Within HISS, GeS2 (space group I-42d) is found to have a computed smallest direct gap of 4.596 eV.